Computed values

PBEsol, Reuss's bound at 300 K gives HgZnTe2 (I-42d, No. 122) a Reuss lower bound on the bulk modulus at T = 300 K from GGA-PBEsol of 44.5 GPa.
PBEsol, Reuss's bound at 300 K predicts that Sc2Pt5Be2Al (P4/mbm, No. 127) has a Reuss lower bound on the bulk modulus at T = 300 K from GGA-PBEsol of 183 GPa.